Calculated properties

LuPtSi (Pnma, #62) by r2SCAN => density of states at the Fermi level with spin-orbit coupling 0.35 per eV per atom, cohesive energy per atom with spin-orbit coupling (SOC) 5.93 eV atom⁻¹
BaMoO4 (C2/m) by r2SCAN => average net Bader charge per Ba atom 1.69 e, average net Bader charge per Mo atom 2.67 e, average net Bader charge per O atom -1.09 e
GaLi2Rh (F-43m, #216) by r2SCAN => theoretical VBM–CBM gap 0.00 eV
Br4H2KRb (I422, #97) by r2SCAN+rVV10 => nearest-neighbour H–Br distance 1.70 Å, nearest-neighbour K–Br distance 3.45 Å, nearest-neighbour Rb–Br distance 3.45 Å
LaMgSi (P4/nmm) by r2SCAN => mean La Bader volume 27.0 Å³, mean Mg Bader volume 6.9 Å³, mean Si Bader volume 39.2 Å³
HfMn2 (R-3m, #166) by r2SCAN => relative change in magnetic moment per unit volumetric strain, (dM/M)/(dV/V) 2.35, bulk modulus under hydrostatic loading 66.5 GPa
Ca3MgPt8 (R3m, #160) by r2SCAN => DOS(E_F) 0.61 per eV per atom
Ac3Na4S8Sb (R-3m, #166) by r2SCAN+rVV10 => E_above_hull 40 meV/atom, cohesive energy 4.47 eV atom⁻¹, mass per unit volume 4.62 g/cm^3, E_form (SOC) -1.751 eV atom⁻¹
CoFeZr2 (P4/mmm, #123) by r2SCAN => average net Bader charge per Zr atom 1.30 e, average net Bader charge per Fe atom -1.27 e, average net Bader charge per Co atom -1.34 e
Tb7NiI12 (R-3) by r2SCAN+rVV10 => electric field gradient V_zz at Ni -0.87 ×10²¹ V/m², Ni-site field-gradient asymmetry parameter 0.06, magnitude of e²qQ/h at the Ni site 3.42 MHz, highest Ni NQR frequency 1.71 MHz
CuGdSe3Sr (Pnma, #62) by r2SCAN+rVV10 => average electron effective mass 0.65 m₀
ordered Zr0.2Ti0.8Mn (P4/mmm, #123) by r2SCAN => ρλ product along the least favorable axis 68.8 ×10⁻¹⁶ Ω m², transport spin polarization -34 %
In2IrSr2 (C2/m, #12) by r2SCAN => average net Bader charge per Sr atom 1.32 e, average net Bader charge per Ir atom -1.67 e, average net Bader charge per In atom -0.49 e
Al2Ba5ClIn2IrO13 (P6_3/mmc, #194) by r2SCAN => n(Al 3p) per atom summed over filled states 0.8, occupied Al 3p band center relative to the valence band maximum -3.53 eV, n(Ir 5d) per atom summed over filled states 6.3, occupied Ir 5d band center relative to the valence band maximum -4.27 eV, n(O 2p) per atom summed over filled states 5.1, occupied O 2p band center relative to the valence band maximum -2.77 eV
Ba2RhTaO6 (Fm-3m) by r2SCAN => r2SCAN band gap without spin-orbit coupling 1.53 eV
K2S5Sn2 (C2/c, #15) by HSE06 => theoretical direct gap E_g^dir 2.62 eV, theoretical fundamental gap including spin–orbit effects 2.40 eV, theoretical smallest same-k valence-to-conduction gap with SOC 2.62 eV [measured: band gap 2.36 eV (monoclinic)]
Ga2MgPd (Cmcm, #63) by r2SCAN => bulk elastic modulus 94 GPa
Mn3Ti (C2/m, #12) by r2SCAN => plasma energy ħω_p 1.21 eV, RMS Fermi velocity 1.18 ×10⁵ m/s, λ × ρ_0 43.2 ×10⁻¹⁶ Ω m², lowest Drude plasma frequency 1.00 eV, Drude plasma energy (maximum over directions) 1.33 eV, resistivity–mean free path product along the best axis 33.9 ×10⁻¹⁶ Ω m²
Pd2Pt3Ti3 (Immm, #71) by r2SCAN => elastic constant C11 267 GPa, elastic constant C12 202 GPa, elastic constant C13 188 GPa, elastic constant C22 277 GPa, elastic constant C23 131 GPa, elastic constant C33 254 GPa
VB (I41/amd) by r2SCAN => reflectivity for light of wavelength 450 nm 52 %, reflectivity for light of wavelength 550 nm 53 %, reflectivity for light of wavelength 633 nm 53 %, reflectivity for light of wavelength 650 nm 53 %
CuPt2Sn4 (R-3m, #166) by r2SCAN => bulk elastic modulus 105 GPa
Cu2PdTi (Pmmn, #59) by r2SCAN => unscreened Drude ħω_p 3.71 eV, minimum Drude plasma frequency over polarization directions 2.94 eV, lowest plasmon energy 10.90 eV, α_s (opaque sample) 44 %, T_vis of a 10 nm film 21 %, width of the energy range where the principal components of Re ε differ in sign 0.00 eV
Rb2AcTa2O7 (I4/mmm) by r2SCAN => Ac-6d N(E_F) per eV per Ac atom 0.039, Ac-5f N(E_F) per eV per Ac atom 0.029, Ta-5d N(E_F) per eV per Ta atom 0.41, O-2p N(E_F) per eV per O atom 0.022
Br4KNa2Rb (P2/m, #10) by r2SCAN+rVV10 shifted to the HSE06 gap => photon energy at which the direct absorption coefficient reaches 1 μm⁻¹ 5.45 eV, theoretical excess of the optical onset over the energy gap 0.02 eV, photon energy at which the direct absorption coefficient reaches 10 μm⁻¹ 6.21 eV, α at 589 nm (direct transitions only) 0.00 per μm, limiting efficiency of a 0.5-micrometre-thick solar cell based on the direct absorption spectrum 0.0 %